Relaxed structures from a DFT study of cyclo[CCCHCHCHCH] adsorbed on Si-terminated tetragonal WSi2(112) precovered with 14.5 Si per nm²

They can include metastable forms and reference structures, such as a clean host or a free molecule. Learned potentials proposed many of the starting structures, and made any amorphous part.

A slab (C6H4Si78W24), relaxed in rev-vdW-DF2 with the first 48 atoms held:
112
Lattice="12.8777 0 0 -3.2607 9.6582 0 0 0 30" pbc="T T F"
Si 3.079 3.092 6
Si 9.518 3.092 6
Si -0.154 6.311 6
Si 6.285 6.311 6
Si 3.051 9.531 6
Si 9.49 9.531 6
Si 5.51 2.3 6.67
Si 11.949 2.3 6.67
Si 2.276 5.519 6.67
Si 8.715 5.519 6.67
Si -0.957 8.739 6.67
Si 5.482 8.739 6.67
W 1.479 1.485 7.321
W 7.918 1.485 7.321
W 4.685 4.705 7.321
W 11.124 4.705 7.321
W 1.451 7.924 7.321
W 7.89 7.924 7.321
Si 3.887 0.671 7.973
Si 10.326 0.671 7.973
Si 0.654 3.89 7.973
Si 7.093 3.89 7.973
Si 3.86 7.109 7.973
Si 10.299 7.109 7.973
Si 3.085 3.098 8.643
Si 9.524 3.098 8.643
Si -0.148 6.317 8.643
Si 6.29 6.317 8.643
Si 3.057 9.537 8.643
Si 9.496 9.537 8.643
W 5.493 2.283 9.294
W 11.932 2.283 9.294
W 2.26 5.503 9.294
W 8.699 5.503 9.294
W -0.973 8.722 9.294
W 5.465 8.722 9.294
Si 1.462 1.468 9.946
Si 7.901 1.468 9.946
Si 4.668 4.688 9.946
Si 11.107 4.688 9.946
Si 1.435 7.907 9.946
Si 7.874 7.907 9.946
Si 3.893 0.676 10.616
Si 10.332 0.676 10.616
Si 0.66 3.896 10.616
Si 7.099 3.896 10.616
Si 3.866 7.115 10.616
Si 10.304 7.115 10.616
W 9.479 9.528 11.224
W 3.073 3.088 11.347
W 9.517 3.084 11.275
W -0.165 6.333 11.289
W 6.289 6.309 11.327
W 3.048 9.517 11.3
Si 5.501 2.252 11.894
Si 11.931 2.294 11.914
Si 2.262 5.516 11.919
Si 8.706 5.504 11.898
Si -1.035 8.737 11.944
Si 5.48 8.712 11.903
Si 1.413 1.463 12.513
Si 4.694 4.714 12.614
Si 11.103 4.699 12.647
Si 7.961 7.99 12.573
Si 7.938 1.453 12.677
Si 1.436 7.946 12.657
W 10.378 0.685 13.242
W 7.116 3.856 13.2
W 0.634 3.961 13.224
W 3.846 0.704 13.263
W 3.865 7.118 13.277
W 10.291 7.096 13.296
Si -0.228 6.309 13.829
Si 9.545 3.119 13.854
Si 6.321 6.22 13.931
Si 3.101 9.528 13.913
Si 3.045 3.143 13.991
Si -0.6 1.922 14.439
Si 5.452 2.453 14.494
Si 8.701 5.472 14.505
Si 5.459 8.958 14.473
Si 2.002 5.886 14.584
Si -0.949 8.677 14.587
Si 8.779 8.698 14.89
Si 1.794 1.351 14.983
Si -0.553 4.131 15.65
Si 4.759 6.052 15.702
Si 4.844 0.284 15.767
Si 9.534 1.461 15.786
Si 7.697 3.253 15.813
Si 10.79 6.071 15.845
Si 7.151 7.214 16.061
Si 3.427 8.024 16.056
Si 3.892 3.877 16.16
Si 0.194 0.498 16.573
Si 1.615 4.556 16.704
Si -0.579 7.786 16.723
Si 11.511 2.249 16.906
Si 8.593 5.373 16.928
Si 5.523 8.956 16.889
Si 5.603 2.327 16.954
Si 1.57 6.843 16.978
C -2.219 9.648 18.197
C -1.166 8.704 18.255
H -0.199 1.34 19.348
C 0.608 0.604 19.384
C -0.577 8.416 19.496
H 0.243 7.693 19.551
C 1.199 0.297 20.611
C -1.018 9.034 20.666
H 0.847 0.787 21.52
H -0.545 8.794 21.62

A slab (C6H4Si78W24), relaxed in rev-vdW-DF2 with the first 48 atoms held:
112
Lattice="12.8777 0 0 -3.2607 9.6582 0 0 0 30" pbc="T T F"
Si 3.079 3.092 6
Si 9.518 3.092 6
Si -0.154 6.311 6
Si 6.285 6.311 6
Si 3.051 9.531 6
Si 9.49 9.531 6
Si 5.51 2.3 6.67
Si 11.949 2.3 6.67
Si 2.276 5.519 6.67
Si 8.715 5.519 6.67
Si -0.957 8.739 6.67
Si 5.482 8.739 6.67
W 1.479 1.485 7.321
W 7.918 1.485 7.321
W 4.685 4.705 7.321
W 11.124 4.705 7.321
W 1.451 7.924 7.321
W 7.89 7.924 7.321
Si 3.887 0.671 7.973
Si 10.326 0.671 7.973
Si 0.654 3.89 7.973
Si 7.093 3.89 7.973
Si 3.86 7.109 7.973
Si 10.299 7.109 7.973
Si 3.085 3.098 8.643
Si 9.524 3.098 8.643
Si -0.148 6.317 8.643
Si 6.29 6.317 8.643
Si 3.057 9.537 8.643
Si 9.496 9.537 8.643
W 5.493 2.283 9.294
W 11.932 2.283 9.294
W 2.26 5.503 9.294
W 8.699 5.503 9.294
W -0.973 8.722 9.294
W 5.465 8.722 9.294
Si 1.462 1.468 9.946
Si 7.901 1.468 9.946
Si 4.668 4.688 9.946
Si 11.107 4.688 9.946
Si 1.435 7.907 9.946
Si 7.874 7.907 9.946
Si 3.893 0.676 10.616
Si 10.332 0.676 10.616
Si 0.66 3.896 10.616
Si 7.099 3.896 10.616
Si 3.866 7.115 10.616
Si 10.304 7.115 10.616
W 3.045 9.522 11.242
W 9.482 9.535 11.241
W 3.089 3.089 11.331
W 9.513 3.084 11.271
W -0.161 6.325 11.276
W 6.299 6.314 11.318
Si 5.491 2.258 11.923
Si 11.917 2.279 11.91
Si 2.283 5.498 11.921
Si 8.715 5.509 11.899
Si -1.027 8.749 11.934
Si 5.458 8.713 11.94
Si 7.906 1.444 12.645
Si 1.46 1.476 12.595
Si 1.468 7.968 12.619
Si 7.941 7.997 12.571
Si 4.695 4.686 12.677
Si 11.101 4.69 12.664
W 3.879 0.686 13.229
W 7.137 3.849 13.219
W 0.651 3.934 13.188
W 3.874 7.135 13.207
W 10.328 0.685 13.258
W 10.33 7.108 13.271
Si 9.563 3.138 13.848
Si -0.192 6.276 13.812
Si 6.304 6.167 13.924
Si 2.954 3.109 14.015
Si -0.504 1.891 14.396
Si 2.773 9.257 14.398
Si 5.732 2.094 14.481
Si 8.683 5.569 14.492
Si -0.846 8.65 14.539
Si 5.216 9.111 14.494
Si 2.075 5.885 14.559
Si 8.8 8.756 14.787
Si 2.807 1.24 15.574
Si -0.421 4.137 15.648
Si 9.743 1.538 15.741
Si 4.7 6.525 15.657
Si 7.823 3.313 15.798
Si 10.833 6.034 15.824
Si 3.923 4.209 15.972
Si 7.284 7.163 16.023
Si 0.484 0.652 16.111
Si 5.593 2.731 16.821
Si 1.708 4.678 16.762
Si -0.674 7.796 16.769
Si 2.812 8.832 16.764
Si 8.689 5.361 16.926
Si 1.502 6.947 16.909
Si 5.313 8.679 16.874
Si 11.758 2.24 17.012
Si 4.396 0.76 17.314
C -0.972 8.836 18.336
C 3.145 0.274 18.655
H 10.205 7.66 18.984
C -2.007 8.495 19.222
C 2.926 0.988 19.84
H 3.568 1.837 20.088
C -2.211 9.223 20.396
C 1.885 0.638 20.704
H 9.85 8.953 21.066
H 1.724 1.21 21.619

A slab (C6H4Si78W24), relaxed in rev-vdW-DF2 with the first 48 atoms held:
112
Lattice="12.8777 0 0 -3.2607 9.6582 0 0 0 30" pbc="T T F"
Si 3.079 3.092 6
Si 9.518 3.092 6
Si -0.154 6.311 6
Si 6.285 6.311 6
Si 3.051 9.531 6
Si 9.49 9.531 6
Si 5.51 2.3 6.67
Si 11.949 2.3 6.67
Si 2.276 5.519 6.67
Si 8.715 5.519 6.67
Si -0.957 8.739 6.67
Si 5.482 8.739 6.67
W 1.479 1.485 7.321
W 7.918 1.485 7.321
W 4.685 4.705 7.321
W 11.124 4.705 7.321
W 1.451 7.924 7.321
W 7.89 7.924 7.321
Si 3.887 0.671 7.973
Si 10.326 0.671 7.973
Si 0.654 3.89 7.973
Si 7.093 3.89 7.973
Si 3.86 7.109 7.973
Si 10.299 7.109 7.973
Si 3.085 3.098 8.643
Si 9.524 3.098 8.643
Si -0.148 6.317 8.643
Si 6.29 6.317 8.643
Si 3.057 9.537 8.643
Si 9.496 9.537 8.643
W 5.493 2.283 9.294
W 11.932 2.283 9.294
W 2.26 5.503 9.294
W 8.699 5.503 9.294
W -0.973 8.722 9.294
W 5.465 8.722 9.294
Si 1.462 1.468 9.946
Si 7.901 1.468 9.946
Si 4.668 4.688 9.946
Si 11.107 4.688 9.946
Si 1.435 7.907 9.946
Si 7.874 7.907 9.946
Si 3.893 0.676 10.616
Si 10.332 0.676 10.616
Si 0.66 3.896 10.616
Si 7.099 3.896 10.616
Si 3.866 7.115 10.616
Si 10.304 7.115 10.616
W 9.492 9.54 11.224
W 3.066 3.084 11.257
W 9.522 3.081 11.254
W -0.157 6.31 11.271
W 6.284 6.336 11.345
W 3.066 9.53 11.299
Si 5.476 2.268 11.935
Si 11.945 2.264 11.918
Si 2.269 5.47 11.943
Si 8.701 5.52 11.875
Si -1.039 8.768 11.943
Si 5.473 8.725 11.977
Si 1.533 1.507 12.608
Si 11.108 4.675 12.612
Si 7.936 7.994 12.551
Si 7.904 1.495 12.673
Si 4.636 4.717 12.68
Si 1.433 7.937 12.66
W 10.376 0.703 13.232
W 0.636 3.905 13.24
W 7.133 3.914 13.191
W 10.319 7.085 13.207
W 3.914 0.626 13.256
W 3.848 7.131 13.26
Si 9.538 3.192 13.787
Si -0.234 6.234 13.819
Si 3.002 9.488 13.938
Si 6.193 6.254 13.983
Si 5.125 2.845 14.395
Si 8.683 5.533 14.45
Si -0.509 1.848 14.466
Si -0.735 8.531 14.479
Si 2.799 3.489 14.597
Si 2.041 5.835 14.593
Si 5.279 9.28 14.618
Si 8.926 8.817 14.663
Si 2.618 1.309 15.457
Si 9.825 1.76 15.633
Si 7.664 3.376 15.745
Si -0.441 4.228 15.71
Si 10.75 6.023 15.767
Si 3.812 6.976 15.935
Si 7.542 7.273 15.94
Si 4.829 0.763 16.062
Si 0.588 0.385 16.337
Si 3.406 4.709 16.631
Si 5.574 8.217 16.715
Si 5.451 2.957 16.805
Si -1.143 8.011 16.754
Si 11.844 2.182 16.946
Si 8.677 5.356 16.906
Si 1.183 5.541 16.917
Si 2.396 8.475 17.226
Si 0.566 7.386 18.314
C 5.051 9.139 18.257
C 3.648 9.26 18.445
H 7.019 9.637 19.022
C 9.2 0.081 19.163
C 6.446 0.341 19.546
H 5.37 0.438 19.718
C 8.714 0.822 20.24
C 7.337 0.954 20.428
H 9.411 1.297 20.932
H 6.954 1.534 21.269

A slab (Si78W24), relaxed in rev-vdW-DF2 with the first 48 atoms held:
102
Lattice="12.8777 0 0 -3.2607 9.6582 0 0 0 30" pbc="T T F"
Si 3.079 3.092 6
Si 9.518 3.092 6
Si -0.154 6.311 6
Si 6.285 6.311 6
Si 3.051 9.531 6
Si 9.49 9.531 6
Si 5.51 2.3 6.67
Si 11.949 2.3 6.67
Si 2.276 5.519 6.67
Si 8.715 5.519 6.67
Si -0.957 8.739 6.67
Si 5.482 8.739 6.67
W 1.479 1.485 7.321
W 7.918 1.485 7.321
W 4.685 4.705 7.321
W 11.124 4.705 7.321
W 1.451 7.924 7.321
W 7.89 7.924 7.321
Si 3.887 0.671 7.973
Si 10.326 0.671 7.973
Si 0.654 3.89 7.973
Si 7.093 3.89 7.973
Si 3.86 7.109 7.973
Si 10.299 7.109 7.973
Si 3.085 3.098 8.643
Si 9.524 3.098 8.643
Si -0.148 6.317 8.643
Si 6.29 6.317 8.643
Si 3.057 9.537 8.643
Si 9.496 9.537 8.643
W 5.493 2.283 9.294
W 11.932 2.283 9.294
W 2.26 5.503 9.294
W 8.699 5.503 9.294
W -0.973 8.722 9.294
W 5.465 8.722 9.294
Si 1.462 1.468 9.946
Si 7.901 1.468 9.946
Si 4.668 4.688 9.946
Si 11.107 4.688 9.946
Si 1.435 7.907 9.946
Si 7.874 7.907 9.946
Si 3.893 0.676 10.616
Si 10.332 0.676 10.616
Si 0.66 3.896 10.616
Si 7.099 3.896 10.616
Si 3.866 7.115 10.616
Si 10.304 7.115 10.616
W 9.483 9.533 11.238
W 3.082 3.091 11.341
W 9.521 3.08 11.27
W -0.158 6.323 11.264
W 6.295 6.318 11.317
W 3.044 9.528 11.256
Si 5.492 2.272 11.912
Si 11.927 2.267 11.925
Si 2.276 5.503 11.92
Si 8.719 5.513 11.89
Si -1.029 8.755 11.939
Si 5.457 8.718 11.959
Si 1.462 1.462 12.633
Si 11.118 4.691 12.636
Si 1.46 7.97 12.623
Si 7.942 7.99 12.567
Si 7.909 1.446 12.663
Si 4.685 4.686 12.685
W 3.884 0.707 13.228
W 0.655 3.922 13.197
W 7.149 3.867 13.208
W 3.861 7.148 13.205
W 10.337 7.102 13.233
W 10.343 0.676 13.267
Si 9.556 3.171 13.817
Si -0.189 6.27 13.8
Si 6.293 6.17 13.919
Si 2.957 3.114 14.068
Si -0.458 1.838 14.441
Si 5.732 2.106 14.427
Si 2.779 9.284 14.384
Si 8.683 5.606 14.494
Si 2.104 5.837 14.55
Si -0.727 8.585 14.537
Si 5.224 9.131 14.571
Si 8.837 8.786 14.755
Si 4.679 6.518 15.638
Si 2.917 1.209 15.685
Si 9.849 1.688 15.667
Si -0.34 4.16 15.674
Si 7.813 3.351 15.8
Si -2.034 6.029 15.778
Si 3.914 4.241 16.05
Si 7.292 7.163 16.012
Si 0.606 0.519 16.226
Si 5.609 2.687 16.742
Si 1.695 4.924 16.803
Si 2.689 8.955 16.767
Si 8.709 5.366 16.92
Si 1.193 7.193 16.86
Si -1.075 8.002 16.859
Si 5.159 8.524 16.939
Si 11.862 2.207 16.975
Si 4.387 0.878 17.654
